Computed values

With OFR2, we obtain for ordered Hf0.5Ti0.5Te2 (C2/m) an average DOS within approximately ±0.4 eV of the Fermi level of 0.413 states/eV per atom.
Calculations on CoIr2PdSi2Ge2 (Pm) (1 + 1 superlattice) with SevenNet-l3i5 (machine-learned potential) yield a V/N of 14.7 Å³/atom.
With r²SCAN+rVV10, we obtain for SnPbTe2 (P-3m1) (1 + 1 superlattice) an average DOS within approximately ±0.4 eV of the Fermi level of 0.120 states/eV per atom.
Calculations on Hf2Au2InGa (R3m) (1 + 1 superlattice) with DFT (r2SCAN) (remark: doubtful) yield a reciprocal of the direction-averaged inverse hole effective mass of 0.510 m_e.
Calculations on D019 Ti3Sn (P63/mmc) with BEEF-vdW yield an average DOS within approximately ±0.4 eV of the Fermi level of 1.280 states/eV per atom.
Calculations on TiPt2Se6 (R-3) with HSE06+D3 yield a V/N of 22.2 Å³/atom.
Calculations on WPt2Pd2 (C2/m) with DFT (r2SCAN) yield an average DOS within approximately ±0.4 eV of the Fermi level of 0.683 states/eV per atom.
With DFT (PBEsol), we obtain for MnCrB2 (I-4m2) (1 + 1 superlattice) an average DOS within approximately ±0.4 eV of the Fermi level of 0.660 states/eV per atom, a spin polarization near the Fermi level of 15.05 % and a highest spin magnetic moment among all atomic sites of 1.523 μ_B.
Calculations on MgZnC (R-3m) (m/n superlattice, m = 2, n = 2) with SevenNet-l3i5 (machine-learned potential) yield a V/N of 12.1 Å³/atom.
Calculations on Ag2ScAlO4 (P2/m) (m/n superlattice, m = 1, n = 1) with DFT (PBEsol) yield a formation enthalpy of -2.13 eV atom⁻¹.
With hybrid DFT (HSE06), we obtain for Cu6TiIn (Pmm2) (m/n superlattice, m = 1, n = 1) a V/N of 13.6 Å³/atom.
Calculations on Sc6SiGeS4 (Pmmn) (2 + 2 superlattice) with DFT (PBEsol) yield a formation enthalpy of -1.64 eV atom⁻¹.